Calculated properties

Crystal; Symmetry; System; Theory; Remark; Result
CaZrSiGeO7; P1; -; r²SCAN; doubtful: the cell and its end members may not have kept one structure; energy relative to the composition-weighted average of CaZrSi2O7 and CaZrGe2O7 in their C2 forms 2.122 meV atom⁻¹
Sr2TaNb4CO8; #5; widely separated impurity pair; optB88-vdW; -; DOS within ~0.4 eV of E_F 0.203 states/eV per atom
silver gallium sulfide (Ag2GaS3); #9; (010) surface plane, t_film = 17.9 Å; HISS; -; calculated energy gap 0.00 eV
wolframite-type NiMoO4; #13; Sb_Mo, site fraction 1/4; r²SCAN; not the ground state; "a-axis lattice constant 4.547 angstrom; b 5.628 angstrom; c-axis lattice parameter 4.901 angstrom; average of the 6 shortest interatomic distances from the doping site 1.998 angstrom; volume change per atom -0.342 %"